Calculated properties

Within DFT-r2SCAN, a periodically ordered alloy containing 1 Sc_Ru per 16 Ru lattice sites in Ru (#194) (neutral Ru15Sc cell of symmetry P-6m2) is found to have a mean lattice constant a (of the host's cell) of 2.717 Å and a mean lattice constant c (of the host's cell) of 4.315 Å.
Within RPBE, an ordered alloy with Si on 1 of 8 In sites in InP (F-43m) (neutral In7SiP8 cell of symmetry F-43m) is found to have a mean lattice constant a (of the host's cell) of 5.964 Å.
Within DFT-r2SCAN, a periodically ordered alloy containing 1 Ge_Cu per 16 Cu lattice sites in Cu (#225) (neutral Cu15Ge cell of symmetry Im-3m) is found to have a mean lattice constant a (of the host's cell) of 3.596 Å.